First-principles data

LiNbO3-type TiMgO3 in R3c by N12 -> electron effective mass 2.07 electron masses
Zn3HgSSe3 in Cm by DFT (LDA) -> electron effective mass 0.07 electron masses
Zn7MgS2O6 in P3m1 by r²SCAN+D4 -> electron effective mass 0.22 electron masses
Al3PAs2 in P63mc by DFT-r2SCAN -> electron effective mass 0.35 electron masses